[PET-OMAD-S (machine-learned potential)] Mg2CdZnTe4 in R3m: volume = 25.3 Å³/atom
[LDA+SOC] beta-Ag2CdI4 in I-42m: frequency of the lowest Γ-point optical mode (negative values denote imaginary frequencies) = 35.53 cm⁻¹